{"compound": "Ba₃SrCd₂Sb₄", "space_group": "Cm, monoclinic", "method": "DFT (PBEsol)", "B_0 [GPa]": 33}
{"compound": "V₃Mo₂Pd", "space_group": "P4/mmm, tetragonal", "method": "PET-MAD-S 1.6 (machine-learned potential)", "B_0 [GPa]": 182}